the product complex of the gas-phase protolysis Rh(cod)Cp + HI → Rh(cod)I + CpH, singlet; cod: 1,5-cyclooctadiene
functional: PBE0-D3(BJ)//ωB97X-D3(BJ)
remark: not checked against measurements
enthalpy at 298 K with respect to the infinitely separated reactants: -39.8 kJ mol⁻¹

6-cation-layer brookite TiO2(100) slab in vacuum, ε∥ = +2% (biaxial), both faces clean, (hkl) in the 9.2 × 5.4 × 5.1 Å setting
functional: LDA on r2SCAN+rVV10 geometries
remark: not checked against measurements; these methods wrongly put other TiO2 phases below rutile
energy relative to the bulk rutile (P42/mnm) phase without strain: 323.3 meV per cation
energy of the equally strained crystal that it was cut from relative to the bulk rutile (P42/mnm) phase without strain: 9.7 meV per cation

reaction YO⁺(g) → Y⁺(g) + O(g)
functional: ωB97M-V//ωB97X-D3(BJ)
remark: not checked against measurements; a ground state's spin is unsure; spin-contaminated
E_diss at 0 K: 7.09 eV

monoclinic ZrO2, H-H pair (H_i–H_i), charge +1, spin 1/2, about C1 symmetry, nucleus: O with 4 Zr at 2.14 to 2.29 Å, 2.14 Å from the atom with the most spin
functional: PBEsol on HSE06 geometries
remark: this charge is never the stable one
a_iso(¹⁷O): 1.92 MHz
anisotropic ¹⁷O hyperfine coupling constant b (A∥ = a + 2b): -5.19 MHz
¹⁷O quadrupole coupling constant: -0.39 MHz
atomic spin population (Voronoi partitioning): 0.061 electrons